| crystal | symmetry | system | functional | remark | result | measured |
|---|---|---|---|---|---|---|
| Ba4Eu4Zn3PtO15 | No. 186 | - | DFT (r2SCAN) | - | shear modulus 54 GPa; Young's modulus 138 GPa | - |
| K5Tl(CN2)3 | No. 1 | - | DFT (r2SCAN) | - | volume 18.3 Å³ per atom | - |
| BaLu2S4 | No. 62 | - | DFT (r2SCAN) | - | density 5.93 g/cm³; energy above competing phases -76 meV/atom; cohesive energy 5.65 eV/atom | density = 5.99 g/cm³ (CaFe2O4 type, X-ray density) |
| Fe3Te4 | No. 121 | - | DFT (r2SCAN) | the magnetic order is undecided | largest atomic moment 3.47 μB; magnetisation 0.22 T; lead of parallel spins over the best other order -335 meV per magnetic atom | - |
| NaBi3O3SICl | No. 11 | (0 0 1)-oriented surface | r2SCAN+rVV10 | - | surface energy 0.15 J/m² | - |
| Mg2ZnBeTe4 | No. 7 | - | HSE06 with spin-orbit coupling where it matters, at 300 K | - | density-of-states mass of the holes in HSE06 0.82 mₑ | - |
| Pb3SnTe4 | P4/mmm | - | r2SCAN+rVV10 | - | elongation of the equilibrium shape 1.1; flatness of the equilibrium shape 1; share of the equilibrium shape on its main form of face 49 %; mean surface energy of the equilibrium shape 0.35 J/m²; formation energy of a 5 nm particle -0.334 eV per atom; sphericity of the equilibrium shape 0.88 | - |
| NbCoSi | No. 62 | - | DFT (PBEsol) | - | net moment 0.00 μB per atom | - |
| Zr4Sb3 | No. 220 | - | r2SCAN+rVV10 | - | volume 22.8 Å³ per atom | - |
| Ti4WC4N | No. 63 | - | DFT (r2SCAN) | - | density 7.28 g/cm³; energy above competing phases 5 meV/atom; cohesive energy 7.24 eV/atom; states at Fermi level 0.21 per eV per atom | - |
| LiNi12In28 | Pm-3m | - | DFT (r2SCAN) | - | shear modulus 46 GPa; Young's modulus 117 GPa | - |
| BiSbClF7 | No. 2 | - | hybrid DFT (HSE06) | - | calculated least direct gap 5.23 eV; calculated band gap with spin-orbit coupling 4.57 eV; density 4.52 g/cm³; energy above competing phases -8 meV/atom | - |
| stannite CCdTS | - | - | r2SCAN+rVV10 | - | bulk modulus 75 GPa | - |
| Cu4Al3 | Cmcm | (010) surface | DFT (r2SCAN) | - | surface energy 1.14 J/m² | - |
| TaWFeCoGeSi | No. 1 | (2 0 -3)-oriented surface, ISPIN = 1 | DFT (r2SCAN) | may be polar | surface energy 2.96 J/m² | - |
| Zn3MoN4 | No. 186 | (10-10)-oriented surface | the study of adsorption in HSE06+D4 (starting from r2SCAN's structures) | - | adsorption energy of H by HSE06+D4 0.04 eV | - |
| Al3VO6 | No. 146 | - | r2SCAN+U | - | density 4.24 g/cm³; energy above competing phases 31 meV/atom | - |
| zinc orthotellurate | No. 148 | (14-50)-oriented surface | DFT (r2SCAN) | - | surface energy 1.03 J/m² | - |
| Ni9Zn2SbN3 | No. 123 | - | DFT (r2SCAN) | - | net moment 0.00 μB per atom | - |
| ZGP | No. 33 | neutral zinc vacancy, Zn-rich | DFT (r2SCAN) | - | defect formation energy 3.08 eV | - |
| Mg12CdZn2TcTe16 | No. 121 | - | r2SCAN+rVV10 | - | energy of formation -0.81 eV per atom | - |
| HgTa2S4 | P2/c | - | r2SCAN+rVV10 | - | volume 20.6 Å³ per atom | - |
| Be4Nb4N7 | No. 176 | - | DFT (r2SCAN) | - | volume 9.2 Å³ per atom | - |
| CsKSn2O3 | R-3m | - | hybrid DFT (HSE06) | - | energy of formation -1.38 eV per atom | - |